{"formula": "Pb3O4", "sg": "P42/mbc", "xc": "HSE06", "computed Eg^dir [eV]": 2.150}
{"formula": "Cu2InBS4", "sg": "I-4", "xc": "r2SCAN", "unit cell dimension a [Å]": 5.220, "unit-cell parameter c [Å]": 10.25, "ρ [g/cm3]": 4.529, "mean distance to the closest neighbouring atom [Å]": 2.106}